First-principles data

r²SCAN+rVV10 gives monoclinic CuSrTe3Y [P2_1/m] an elastic constant (C44) of 19.5 GPa, an elastic constant (C55) of 19.2 GPa, an elastic constant (C66) of 35.9 GPa, an elastic constant (C15) of -1.9 GPa, an elastic constant (C25) of -2.4 GPa and an elastic constant (C35) of 1.7 GPa. r²SCAN+rVV10 gives rhombohedral At2GeSc2 [R-3m] a volume of 29.7 Å³/atom.